Crystal, Symmetry, Case, Method, Remark, Result
Ti5Si3, P63/mcm, "F trapped at a vacancy of Si, F next to 3 Ti", r2SCAN+rVV10 on rescaled r2SCAN geometries, not checked against measurements, "vacancy trapping energy of interstitial fluorine neglecting zero-point energy (positive when trapping is favorable) 0.14 eV; trapping energy of interstitial fluorine at the vacancy (positive if trapping is favourable, including r2SCAN zero-point energy) 0.13 eV"
hexagonal Re, P6_3/mmc, "F trapped at a vacancy, F coordinated by 3 Re", RPBE on rescaled r2SCAN geometries, not checked against measurements, "vacancy trapping energy of interstitial fluorine neglecting zero-point energy (positive when trapping is favorable) 3.58 eV; trapping energy of interstitial fluorine at the vacancy (positive if trapping is favourable, including r2SCAN zero-point energy) 3.62 eV"
cubic Au, Fm-3m, "F trapped at a vacancy, F coordinated by 12 Au", PBEsol on rescaled r2SCAN geometries, "not checked against measurements; it has a very soft mode at the vacancy, so its vibrations are rough", "trapping energy of interstitial fluorine at the vacancy (positive if trapping is favourable, including r2SCAN zero-point energy) 1.78 eV"